Calculated properties

Q: What does optB88-vdW give for the (11$\bar{2}$0) face of In$_2$Rh$_4$LaCa [P$\bar{6}$m2, no. 187] (t$_{film}$ = 11.3 Å)?
A: The work function is 3.85 eV.

Q: What does LDA give for the (110) face of Cr$_2$Mg$_2$O$_7$ [C2/m, no. 12] (t$_{film}$ = 4.9 Å)?
A: The work function is 5.10 eV.

Q: What does HSE06 give for the (001) face of PdSr$_2$Ba [Cmcm, no. 63] (t$_{film}$ = 5.2 Å)?
A: The work function is 2.33 eV.

Q: What does PBEsol give for the (001) face of Mo$_6$NbTa$_5$ [Immm, no. 71] (t$_{film}$ = 6.8 Å)?
A: The work function is 4.75 eV.